Simulation summary

| Compound | Space group | System | Functional | Remark | Workfunction [eV] |
|---|---|---|---|---|---|
| Nb5Ru3 | P4/mmm | (110) surface, 6.7 Å film | r2SCAN | - | 4.33 |
| Hf4AlP(100) | I422 | 16.3 Å thick film | HSE06 | - | 3.09 |
| Ti2TaNb3(010) | P-1 | 10.7 Å thick film | PBEsol | - | 3.75 |
| In2AlSb3 | Pmmn | (010) surface, 11.7 Å film | HSE06 | - | 4.15 |
| Mg5LaAg4(110) | P4/mmm | 9.3 Å thick film | HISS | - | 3.72 |
| VWRu(100) | P4/nmm | 4.5 Å thick film | r2SCAN | doubtful | 4.05 |
| Sc2Au3In(10-10) | P-3m1 | 12.3 Å thick film | mBEEF | - | 4.14 |
| YbNiGa | Pnma | (001) surface, 3.7 Å film | HSE06 | - | 2.64 |
| rock-salt plutonium antimonide(001) | - | 6.2 Å thick film | HSE06 | - | 4.37 |
| TiRu6Si5(010) | Cmmm | 18.7 Å thick film | HSE06 | - | 4.92 |
| AgCu4Zn5(101) | P4/mmm | 11.2 Å thick film | r2SCAN | - | 4.39 |
| VMn2As | Fm-3m | (110) surface, 4.0 Å film | PBEsol | doubtful | 4.42 |
| HfPdCu(110) | I4mm | 14.3 Å thick film | r2SCAN | - | 4.42 |
| MgSn2(110) | C2/m | 9.2 Å thick film | LDA | - | 4.01 |
| Zr2NiAsP(11-20) | P63/mmc | 5.7 Å thick film | HSE12 | - | 4.03 |
| CuPtSb(001) | Cmce | 6.4 Å thick film | LDA | - | 4.82 |